First-principles data

Task: estimate the PET-OMat-S+D3(BJ) (machine-learned potential) result for triclinic C14H22Cl2Cu2N4O2 in P-1 (remark: without LO-TO splitting).
Answer: top zone-centre optical mode 3210 cm⁻¹

Task: estimate the MACE-MPA-0 (machine-learned potential) result for double perovskite Cs2CuBiCl6 in Fm-3m (remark: doubtful: it relaxed to a cell whose proportions differ from the given one's by over 8%).
Answer: formation energy from the elements -1.44 eV/atom

Q: What does r²SCAN give for perovskite KNiF3 in Pm-3m?
A: The formation energy from the elements is -2.66 eV/atom.

Task: estimate the r²SCAN result for Zn2In3MnS8 in R-3m.
Answer: density of states within about 0.4 eV of the Fermi energy 0.143 states/eV per atom, spin polarisation of the electronic states near the Fermi level 99.31 % and largest local magnetic moment (spin contribution) 3.976 Bohr magnetons

Q: What does HSE06 give for In2ZrCl6 in P-3m1?
A: The calculated bandgap energy is 3.48 eV.

Task: estimate the HSE06 result for Ba3Pd2P4 in C2/m.
Answer: formation energy from the elements -1.07 eV/atom

Q: What does GGA-PBEsol give for CaNbNO2 in I4/mcm?
A: The formation energy from the elements is -2.38 eV/atom.

Q: What does optB88-vdW give for hexagonal N2 Pb1 Sn4 Zn1 in P-6m2?
A: The mean atomic volume is 22.6 Å^3/atom.

Task: estimate the r²SCAN result for cubic Cu1 Sn1 Zr6 in Pm-3 (+2% axial strain along [111] at fixed cross-section).
Answer: average nearest-neighbour interatomic distance 2.816 angstrom, shortest bond length from Sn to its first coordination sphere 3.118 angstrom and longest Sn–neighbour distance in the first coordination sphere 3.144 angstrom

Task: estimate the HSE06 result for trigonal F6 Ga1 K1 Ni1 in P312.
Answer: net magnetization 0.22 Bohr magnetons per atom

Task: estimate the EAM (force field) result for orthorhombic Co3 Fe3 Pd2 in Fmmm (remark: without LO-TO splitting).
Answer: top zone-centre optical mode 270 cm⁻¹

Q: What does r²SCAN give for SrCrPO2 in P4/mmm (at 4 GPa)?
A: The mean atomic volume is 13.7 Å^3/atom.